First-principles data

r²SCAN gives Sr2Ca2Au3 [R-3m] a minimum Ca–Au interatomic distance of 3.11 angstrom and a minimum Sr–Au interatomic distance of 3.18 angstrom.

r²SCAN gives La2IrAuGa [P21/m] an Au 5d electron count per atom (filled states) of 9.5, a band center ε_5d − EF of occupied Au states of -4.89 eV, a Ga 4s electron count per atom (filled states) of 1.3, a band center ε_4s − EF of occupied Ga states of -6.35 eV, a Ga 4p electron count per atom (filled states) of 2.1 and a band center ε_4p − EF of occupied Ga states of -2.82 eV.

r²SCAN gives Sm3Co4Ge13 [Pm-3n] a Ge 4p electron count per atom (filled states) of 2.6 and a band center ε_4p − EF of occupied Ge states of -3.57 eV.

r²SCAN predicts that V7Ru [Im-3m] has a Js of 0.14 T and a degree of spin polarisation at the Fermi energy of -17 %.

r²SCAN predicts that ScNiZn4 [C2/m] has a scandium 3d density of states at the Fermi energy per eV per scandium atom of 0.81, a nickel 3d density of states at the Fermi energy per eV per nickel atom of 0.38 and a zinc 3d density of states at the Fermi energy per eV per zinc atom of 0.008.

r²SCAN predicts that BiRh(SeO3)3 [P212121] has a conduction-band effective mass along c of 1.0 m_e, an electron mass parallel to the b-axis of 1.2 m_e and an effective mass of electrons along the crystallographic a axis of 1.5 m_e.

r²SCAN predicts that Ac4Rh3 [C2/m] has a minimum Ac–Rh interatomic distance of 2.88 angstrom.

r²SCAN+rVV10 predicts that C6H15F4NS [P-1] has a principal component of the electric field gradient at the nitrogen site of -5.93 ×10²¹ V/m², an EFG asymmetry parameter η at the N site of 0.02, a N quadrupolar coupling constant CQ (absolute value) of 2.93 MHz, a highest-frequency N NQR line of 2.22 MHz, a principal component of the electric field gradient at the sulfur site of -13.4 ×10²¹ V/m² and an EFG asymmetry parameter η at the S site of 0.20.